{"formula": "wurtzite aluminum nitride", "sg": "#186", "case": "Mo atom occupying an Al lattice site, each chemical potential set to the energy per atom of the pure element", "xc": "HSE", "remark": "a hybrid suits this metal reservoir poorly; not checked against measurements", "formation energy with Fermi level at valence band top (charge -1) [eV]": 9.82, "formation energy with Fermi level at valence band top (charge -2) [eV]": 14.88}
{"formula": "Ta–ligand bond scission in Ta(CH₃CH(CH₂)CH₃)Br₄* giving TaBr₄* + CH₃CH(CH₂)CH₃* over Al-terminated Al₃Ta(110)", "xc": "harmonic transition-state theory on r2SCAN+rVV10//rev-vdW-DF2", "remark": "the same calculation in rev-vdW-DF2 missed its lab check on barriers; the barrier may be too low, as DFT didn't follow the whole path", "log10 of the forward rate constant in s⁻¹ (200 °C)": 8.6, "log10 of the forward rate constant in s⁻¹ (300 °C)": 9.3, "log10 of the forward rate constant in s⁻¹ (400 °C)": 9.7, "log10 of the backward rate constant in s⁻¹ (300 °C, per site at unit coverages)": 0.0}
{"formula": "gaseous PbF3", "xc": "ωB97M-V//PBE0-D3(BJ)", "ground-state spin multiplicity": 2}
{"formula": "Sr-doped antipolar orthorhombic Pbca Hf₀.₅Zr₀.₅O₂ with 6.25% Sr on the cation sites and 3.12% charge-compensating O vacancies on the O sites", "case": "fully relaxed Hf₁₅Zr₁₅Sr₂O₆₂ supercell, one special quasi-random structure", "xc": "r2SCAN+rVV10", "mean Bader charge of Sr [e]": 1.60, "mean Bader charge of Hf [e]": 2.72, "mean Bader charge of Zr [e]": 2.68, "mean Bader charge of O [e]": -1.36}
{"formula": "Mo Σ5 (001) twist GB (bcc) with Mg", "case": "on the most open Mo site of the GB, 1 solute/0.99 nm²", "xc": "r²SCAN", "remark": "this method missed its lab check", "segregation energy from a substitutional site in bulk Mo (negative if bound) [eV]": -0.33}
{"formula": "vacant Zr site in amorphous Zr₄₁Si₁₁N₄₈", "case": "average over sites", "xc": "RPBE on r2SCAN geometries", "remark": "not checked against measurements; a learned potential made the glass; sites were chosen for an easy hop of the host's atom", "barrier for a neighbouring Zr atom to hop in [eV]": 1.83}
{"formula": "reaction Ti(CH3CH(CH3)O)* + H* → Ti* + CH3CH(CH3)OH* on Al-terminated γ-TiAl(110)", "xc": "r2SCAN+rVV10//rev-vdW-DF2", "remark": "this method puts whole depositions too far uphill; the energy of spin polarization is rev-vdW-DF2's; the slab's lower magnetic state isn't used", "reaction energy (each species adsorbed separately) [eV]": 1.98}
{"formula": "wurtzite gallium nitride", "sg": "#186", "case": "Rh atom occupying a Ga lattice site, M_tot = 1 μ_B at q = +1, M_tot = 2 μ_B at q = 0", "xc": "r²SCAN", "remark": "such values missed their lab check", "relaxation energy (charge +1, from the geometry of charge 0) [eV]": 0.50, "Huang Rhys factor (charge +1, from the geometry of charge 0)": 11, "effective phonon energy (charge +1, along the +1/0 configuration coordinate) [meV]": 40, "relaxation energy (charge 0, from the geometry of charge +1) [eV]": 0.54, "Huang Rhys factor (charge 0, from the geometry of charge +1)": 11, "effective phonon energy (charge 0, along the +1/0 configuration coordinate) [meV]": 41}
{"formula": "missing O atom near the interface of amorphous Al₂O₃ with amorphous InGaZnO₄", "case": "0.2 Å deep in the a-InGaZnO₄ layer measured from interface 1, bonded to 1 Al, 1 Ga and 1 Zn", "xc": "HSE", "remark": "one site in one model", "net spin moment (charge state 0) [μB]": 0.00, "shortest distance across the vacancy, Ga-Zn (charge state 0) [Å]": 2.45}
{"formula": "LaPd₂Si₂", "sg": "#139", "xc": "RPBE + Boltzmann transport", "remark": "the same calculation in r2SCAN missed its lab check", "phonon-limited resistivity at 673 K (along a) [μΩ cm]": 63.3, "phonon-limited resistivity at 673 K (along c) [μΩ cm]": 27.3, "phonon-limited resistivity at 673 K (averaged over directions) [μΩ cm]": 44.0}
{"formula": "gas-phase ion-pair dissociation e⁻ + OsH₃ → OsH₂⁺ + H⁻ + e⁻", "xc": "ωB97M-V//ωB97X-D3(BJ)", "remark": "not checked against measurements", "thermochemical threshold energy at 0 K [eV]": 10.53}
{"formula": "H_O (one H on an O site) in amorphous In-Sn-Zn oxide with In:Sn:Zn = 3:1:2", "case": "site-averaged, EF at the CBM, relative to ½O₂ and ½H₂", "xc": "DD-PBE0", "remark": "a learned potential made the glass; not checked against measurements", "formation energy (charge +1) [eV]": 2.91}
{"formula": "the reaction CH2CH2OH* → CH2CHOH* + H* on Pt(111)", "xc": "RPBE//rev-vdW-DF2", "activation barrier from the adsorbed reactant [eV]": 0.46}
{"formula": "gaseous CoO2", "case": "name: cobalt dioxide", "xc": "ωB97M-V//ωB97X-D3(BJ)", "remark": "the doublet is spin-contaminated, so the true gap may differ much; a ground state's spin is unsure; spin-contaminated", "electronic energy of the doublet relative to the quartet [eV]": 0.38}
{"formula": "amorphous mixed oxide of indium, gallium and zinc in the atomic proportions 2:3:1", "case": "O atom (bonded to 1 In, 1 Ga and 1 Zn at 1.89 to 2.08 Å), quenched structure 1, no defects", "xc": "HSE06 on r2SCAN geometries", "remark": "such values missed their lab check; a learned potential made the glass", "quadrupole coupling C_Q of ¹⁷O [MHz]": 5.46}
{"formula": "gas-phase dissociative electron attachment e⁻ + PdMe2 → PdMe⁻ + CH3", "xc": "r2SCAN-D4//ωB97X-D3(BJ)", "remark": "not checked against measurements", "thermochemical threshold energy at 0 K [eV]": 1.01}
{"formula": "α-cristobalite SiO2(101) with 4.9 single silanols per nm²", "case": "reaction O-SiH3* + H2O + H2O → O-SiH2(OH)* + H2 + H2O (co-reactant's ligand exchange; following O-H* + SiH3(NiPr2) → O-SiH3* + HNiPr2; the grafted Si is bonded to one O of the surface), 1.63 nm² cell", "xc": "ωB97M-V//r2SCAN+rVV10", "remark": "r2SCAN+rVV10 missed its lab check on barriers; a higher saddle may lie on the way", "activation barrier (from the adsorbed state) [eV]": 1.45, "transition-state energy (relative to the separated reactants) [eV]": 0.17, "reverse barrier (from the adsorbed products) [eV]": 1.88}
{"formula": "monoclinic zirconia", "sg": "#14", "case": "Co atom occupying a Zr lattice site, M_tot = 5 μ_B at q = 0, M_tot = 4 μ_B at q = -1", "xc": "DD-r2SCAN", "remark": "from an extrapolated curve; such barriers missed their lab check, and real ones can be far lower", "classical capture barrier from the configuration-coordinate curves (electron capture at charge 0) [eV]": 2.40, "Marcus capture barrier (electron capture at charge 0) [eV]": 2.19}
{"formula": "4H-silicon carbide", "case": "Ge-vacancy pair (Ge_Si–Va_C), 4H polytype, charge -1, spin 1/2, on the hexagonal site of C and the hexagonal site of Si, about C1 symmetry, nucleus: Si with 3 C at 1.89 to 2.00 Å and 1 Si at 2.56 Å, 3.07 Å from the atom with the most spin", "xc": "HSE", "remark": "the isotropic part lacks core polarization", "principal ²⁹Si hyperfine value (smallest in size) [MHz]": -36.8, "principal ²⁹Si hyperfine value (middle in size) [MHz]": -39.6, "principal ²⁹Si hyperfine value (largest in size) [MHz]": -52.6}
{"formula": "P21/c Hf₀.₅Zr₀.₅O₂ with 6.25% of the cations replaced by Ti", "case": "film constrained in plane to the (111) net of the polar phase, biaxially strained by +2%, own lowest-energy orientation, alloy modeled by one Hf₁₅Zr₁₅Ti₂O₆₄ SQS", "xc": "r2SCAN+rVV10", "effective coordination number of O": 3.4, "mean bond length of O [Å]": 2.120}
{"formula": "gas-phase reaction RhH(CO)4 → Rh(CO)4 + H", "xc": "RPBE//PBE0-D3(BJ)", "remark": "not checked against measurements", "reaction enthalpy at 298 K [kJ/mol]": 253.4}
{"formula": "amorphous InGaZnO4", "case": "O atom (bonded to 2 Ga and 1 Zn at 1.85 to 2.11 Å), defect-free, quenched sample 3", "xc": "HSE06 on r2SCAN geometries", "remark": "such values missed their lab check; a learned potential made the glass", "quadrupole coupling C_Q of ¹⁷O [MHz]": 5.06}
{"formula": "chlorine-terminated Si(110) surface", "case": "reaction BH3(g) + Cl* → BH2* + HCl(g) (exchange with a surface group; the two bonds swap partners) at a surface Si atom, surface cell area 1.25 nm²", "xc": "ωB97M-V//r2SCAN+rVV10", "remark": "not checked against measurements; includes the strain of a crowded layer", "reaction energy (from the separated reactants to the separated products) [eV]": 0.46}
{"formula": "Pca21-phase Hf₀.₅Zr₀.₅O₂ doped with 6.25% Gd and 6.25% Sc (cation-site basis) and containing 3.12% compensating O vacancies (O-site basis)", "case": "fully relaxed, one Hf₁₄Zr₁₄Gd₂Sc₂O₆₂ special quasirandom structure (SQS), single-domain, x_1 along the long axis and x_3 along P, with P referenced to fluorite", "xc": "LDA", "remark": "not checked against measurements; the polar phase is strongly distorted", "piezoelectric constant e31 [C/m²]": 1.89, "piezoelectric constant e32 [C/m²]": -0.02, "piezoelectric constant e15 [C/m²]": 0.40, "piezoelectric constant e24 [C/m²]": 1.13}
{"formula": "reaction Ru(C6H6)(chd)* → Ru(chd)* + C6H6* on Ru(0001) precovered with 7.5 O per nm²", "case": "1.59 nm² cell, chd: 1,3-cyclohexadiene", "xc": "optB88-vdW//rev-vdW-DF2", "remark": "the same calculation in rev-vdW-DF2 missed its lab check on clean surfaces' barriers; the clean surface's value is doubtful; DFT didn't follow the whole path; the saddle is mainly another motion than the bond's breaking", "energy of the transition state less that on the clean surface, both relative to the gas [eV]": 0.31}
{"formula": "rutile TiO2 with 5 Hf for Ti in 8 formula units", "case": "one quasi-random cell, stress-free, space group Imm2, the ideal rutile cell's axes a ≤ b, single domain at 0 K and fixed strain", "xc": "LDA", "remark": "the same calculation in r2SCAN+rVV10 missed its lab check; the cell is polar, so this may be a frozen ferroelectric's response; undoped rutile TiO2 comes out much too soft", "permittivity between fields of ±1 MV/cm (along c)": 48.9, "polarization induced by 1 MV/cm (along c) [μC/cm²]": 4.24, "energy density stored at 1 MV/cm (along c) [J/cm³]": 2.12}
{"formula": "the gas-phase reaction WF6 + cyclo[CH2SiH2CH2SiH2] → W(CH2SiH2CH2SiH2F)F5", "case": "second reactant: a molecular model of a carbosilane ring of two Si; surface modeled: a low-k organosilicate", "xc": "ωB97X-D3(BJ)", "W-F distance (reacting bond in the first reactant) [Å]": 1.84, "W-F Mayer bond order (reacting bond in the first reactant)": 1.09, "Hirshfeld charge on the W in the first reactant [e]": 0.99, "Si-C distance (reacting bond in the second reactant) [Å]": 1.89, "Si-C Mayer bond order (reacting bond in the second reactant)": 1.03, "Hirshfeld charge on the Si at the reaction site in the second reactant [e]": 0.34}
{"formula": "titanium nitride", "sg": "#225", "case": "Mo impurity, Δμi ≤ 0 and vacancy E_f ≥ 0 as the only bounds on the rich limits, no limits from other compounds", "xc": "optB86b-vdW on r2SCAN geometries", "remark": "not checked against measurements", "equilibrium activation energy of diffusion as an interstitial, from its most stable site (Ti-rich) [eV]": 9.51, "equilibrium activation energy of diffusion as an interstitial, from its most stable site (N-rich) [eV]": 12.02}
{"formula": "gas-phase dissociative ionization e⁻ + SnCl(NMe2) → SnCl⁺ + NMe2 + 2 e⁻", "xc": "r2SCAN-D4//ωB97X-D3(BJ)", "remark": "not checked against measurements", "thermochemical threshold energy at 0 K [eV]": 9.87}
{"formula": "boron nitride", "sg": "#216", "case": "shear displacement of 1/2[1-10] across the (111) slip plane, shuffle set, εxx = εyy = −2% with x and y in the slip plane", "xc": "PBEsol on r2SCAN geometries", "remark": "not checked against measurements", "unstable stacking fault energy (also relaxed sideways) [mJ/m²]": 6600}
{"formula": "fcc Rh Σ7 (321)[-111] symmetrical tilt boundary containing F", "case": "0.81 nm² per solute atom", "xc": "RPBE", "remark": "the same calculation in r2SCAN missed its lab check", "segregation energy from a substitutional site in bulk Rh (negative if bound) (most stable site) [eV]": -1.29}
{"formula": "Mg-substituted polar orthorhombic HfO₂ with Mg on 6.25% of cation sites and 3.12% of the O sites vacant to compensate it", "case": "zero stress, single Hf₃₀Mg₂O₆₂ SQS, homogeneous polarization switching via the tetragonal phase", "xc": "r2SCAN+rVV10", "remark": "not checked against measurements; the tetragonal structure is distorted", "switching barrier [meV per formula unit]": 47.7, "energy of the reversed state relative to the start, with the dopants left in place [meV per formula unit]": 3.2, "spontaneous polarization (half the charge switched along c) [μC/cm²]": 46.4}